Computed values

crystal & system & functional & remark & mean number of bonds to the surface [per molecule] & mean bond length from the molecule's O to the surface's Ru [Å] \\
\hline
clean (110) facet of RuO2 & ordered monolayer of the sulfonic acid C6H6O3S (R-SO3H → RSO3* + H*, R = phenyl, H* on a surface anion), 2.55 × 10¹⁴ molecules/cm², 1 per cell & rev-vdW-DF2 & r2SCAN+rVV10's magnetism here may be an artefact; without spin, though the layer may be magnetic & 2 & 2.12 \\